Calculated properties

## bare RuAl(110), ordered monolayer of the thiol C4H10S (R-SH → RS* + ½ H2, R = butyl), 5.32 molecules per nm², 2 per cell
optB88-vdW on rev-vdW-DF2 geometries results
remark: not checked against measurements; r2SCAN+rVV10's magnetism here may be an artefact; noisy by about 0.05 eV
work function of the uncoated surface: 4.91 eV

## reaction Al(C2H5)2(Cp)* → Al(C2H5)(Cp)* + C2H5* on Al-terminated Ni2Al3(10-11)
harmonic transition-state theory on optB88-vdW//rev-vdW-DF2 results
remark: the same calculation in rev-vdW-DF2 missed its lab check on barriers; no saddle was found on the path
log10 of the reaction probability per collision from the gas (300 °C): 0.0

## ordered Ga0.75Al0.25P in No. 215, Hf at the Ga position (HfGa), alloy with ordered site occupancies, growth conditions best suited to forming the defect, μ_Hf − μ_Hf(elemental) = -1.82 eV, μ_Ga − μ_Ga(elemental) = 0 eV
r2SCAN with HSE06 band edges results
remark: the defect may not keep this charge in a larger cell; not checked against measurements
formation energy with Fermi level at valence band top (charge -2): 7.90 eV

## Ga-doped cubic ZnS (F-43m) with 3.12% of the Zn sites substituted (8.0×10²⁰ cm⁻³), periodic charge-neutral doping, pristine r2SCAN lattice constants
DFT-r2SCAN results
remark: not checked against measurements
mean linear lattice strain if the cell were freed: 0.254 %
linear lattice strain per dopant density: 3.18 Å³
computed change in the band gap from the dopants' lattice strain alone: -0.035 eV

## Nb5B6 in Cmmm, with the a axis shorter than b
r2SCAN + Boltzmann transport results
remark: this method missed its lab check
electron mean free path at 295 K, as ρλ over the phonon-limited resistivity (along a): 10.7 nm
electron mean free path at 295 K, as ρλ over the phonon-limited resistivity (along b): 10.2 nm
electron mean free path at 295 K, as ρλ over the phonon-limited resistivity (along c): 10.1 nm
current-weighted electron mean free path at 295 K (along a): 11.4 nm
current-weighted electron mean free path at 295 K (along b): 11.0 nm
current-weighted electron mean free path at 295 K (along c): 11.1 nm

## GaAs, As self-interstitial (As_i), N↑ − N↓ equivalent to 1 μB at q = 0 and 0 μB at q = -1, higher-lying local minimum at q = 0
DFT-HSE06 results
remark: such values missed their lab check
emission width at 0 K (hole capture at charge -1): 0.11 eV

## F in-diffusion at Si/Ti-terminated TiSi(210), axes b < c < a, the most weakly bound atom of an adsorbed layer of 5.1 F atoms/nm² (5 per cell), with the others left on the surface, from its most stable site on the surface to that up to 2.15 Å deep
BEEF-vdW on rescaled rev-vdW-DF2 geometries results
remark: not checked against measurements
overall barrier (without zero-point energy): 2.22 eV

## rutile TiO2 in P42/mnm, Fe on Ti's site, net spin 5 μB at charge -1 and 4 μB at charge -2
HISS results
remark: depends on the cell's size; such values missed their lab check
relaxation energy (charge -1, from the geometry of charge -2): 0.98 eV
Huang Rhys factor (charge -1, from the geometry of charge -2): 14
effective phonon energy (charge -1, along the -1/-2 configuration coordinate): 62 meV
relaxation energy (charge -2, from the geometry of charge -1): 0.94 eV
Huang Rhys factor (charge -2, from the geometry of charge -1): 15
effective phonon energy (charge -2, along the -1/-2 configuration coordinate): 58 meV

## Si on Hf's site near the interface of monoclinic HfO2(001) on amorphous SiO2, 0.4 Å into the monoclinic HfO2 from interface 2, at a site bonded to 7 O
DFT-HSE06 results
remark: one site in one model; includes a wider rearrangement of the stack; not converged with the cell's size; this method missed its lab check
effective correlation energy U (charge -1): -0.35 eV

## the reaction SiCl4* → SiCl3* + Cl* on Si-terminated NiSi2(111) precovered with 13.0 Si per nm², 1.15 nm² cell
rev-vdW-DF2 results
remark: the saddle is mainly another motion than the bond's breaking
Si-Cl distance in the transition state (breaking bond): 2.15 Å
magnitude of the transition state's imaginary frequency (rigid slab): 32 cm-1
net Bader charge on the adsorbate in the transition state: -0.43 e
zero-point correction to the forward barrier: -0.03 eV

## hydroxylated Al2O3(0001) of the α phase, with 5.1 terminal and 5.1 bridging OH groups per nm², reaction O-H* + GaMe3 → O-GaMe2* + CH4 (first ligand exchange), periodic cell with a 1.37 nm² cross section
transition-state theory on rev-vdW-DF2//r2SCAN+rVV10 results
remark: r2SCAN+rVV10 missed its lab check on barriers
log10 of the rate constant of crossing the barrier in s⁻¹ (from the adsorbed state, 300 °C): 7.2
log10 of the rate constant of crossing the barrier in s⁻¹ (from the adsorbed state, 400 °C): 8.0

## CO adsorbed on Si-terminated PtSi(011) (axes b < a < c) precovered with 12.7 Pt per nm², 1.58 nm² cell
RPBE//rev-vdW-DF2 results
remark: the same calculation in rev-vdW-DF2 missed its lab check on clean surfaces; the surface itself rearranges; the layer rearranges into a lower form than its reference; an adsorbed state may be short-lived; the layer has a lower arrangement that the search missed; the layer is metastable
adsorption energy (negative if bound): -1.48 eV
change in adsorption energy from the clean surface (positive if weaker): -1.13 eV

## gaseous SiHCl2Br, name: bromodichlorosilane
G0W0@ωB97X-D3(BJ)//ωB97X-D3(BJ) results
binding energy of occupied level 1 (counted from the highest, with levels of like energy grouped): 11.4 eV
binding energy of occupied level 2 (counted from the highest, with levels of like energy grouped): 12.3 eV
binding energy of occupied level 3 (counted from the highest, with levels of like energy grouped): 12.8 eV
binding energy of occupied level 4 (counted from the highest, with levels of like energy grouped): 14.4 eV
binding energy of occupied level 5 (counted from the highest, with levels of like energy grouped): 14.8 eV
binding energy of occupied level 6 (counted from the highest, with levels of like energy grouped): 14.9 eV

## loss of one H atom from adsorbed CH3CH2OH to the Mo(110) surface, leaving CH3CHOH* and H*, at a CO precoverage of 10.7 per nm², simulation cell of 1.12 nm² in the surface plane
optB88-vdW//rev-vdW-DF2 results
remark: the same calculation in rev-vdW-DF2 missed its lab check on clean surfaces' barriers; it binds differently on the clean surface
energy of the transition state less that on the clean surface, both relative to the gas: 1.11 eV

## Pt in No. 225, self-supporting film (orientation (111), thickness 0.68 nm), slab of 3 atomic layers, ordered O adlayer (7.5 atoms/nm²) on the top surface, 300 K, transport along [1-21]
r2SCAN on rescaled PBEsol geometries results
remark: not checked against measurements
ballistic conductance per width: 8.61 G₀/nm
ballistic conductance per cross-sectional area: 0.976 ×10¹⁵ S/m²
ratio to the bulk's ballistic conductance per area: 0.474
ratio to the bulk's conductivity (at the same constant relaxation time): 0.345
ratio to the clean film's ballistic conductance (along the same crystal direction): 0.571

## the gas-phase ligand exchange In(CH3)F2 + Al(CH3)3 → In(CH3)2F + Al(CH3)2F
collision theory for hard spheres 5 Å across results
remark: not checked against measurements; no saddle was found, and the real rate may be far lower; the pair may be trapped as a complex
log10 of an upper bound on the rate constant in cm³ molecule⁻¹ s⁻¹ (100 °C, high-pressure limit): -9.5
log10 of an upper bound on the rate constant in cm³ molecule⁻¹ s⁻¹ (200 °C, high-pressure limit): -9.5
log10 of an upper bound on the rate constant in cm³ molecule⁻¹ s⁻¹ (300 °C, high-pressure limit): -9.4
log10 of an upper bound on the rate constant in cm³ molecule⁻¹ s⁻¹ (400 °C, high-pressure limit): -9.4